DFT results

ωB97M-V//ωB97X-D3(BJ) run on gas-phase dissociative ionization e⁻ + SiCpF3 → SiCpF2 + F⁺ + 2 e⁻ (remark: not checked against measurements) finished: thermodynamic threshold (T = 0 K) = 24.42 eV